First-principles data

Crystal & Symmetry & Method & Formation energy per atom [eV per atom] \\
\hline
Ga-Al compound GaAl & P$\bar{3}$m1 & r2SCAN meta-GGA & 0.05 \\
GeIBr & P3m1 & r2SCAN+rVV10 & -0.42 \\